Simulation summary

Compound	Space group	Functional	Real part of the dielectric constant at a wavelength of 633 nm	Optical dielectric constant (imaginary part, 633 nm)
AlCNb$_3$	Cmcm	r2SCAN	4.1	22
CuPd$_4$Sb$_3$Sr$_2$	P$\bar{4}$m2	r2SCAN	-3.3	13
Pd6InO8	Fm-3m	r2SCAN	12	2.3
In$_5$Rh$_6$Ta	Cmmm	r2SCAN	7.0	20
In$_4$IrPdSr$_2$	Amm2	r2SCAN	-3.2	13
BiCaPd$_3$	Imma	r2SCAN	-6.1	17
Cu$_2$PTi	I4$_1$/amd	r2SCAN	2.7	22
Be$_3$LaP$_3$	Pnma	r2SCAN	15	3.3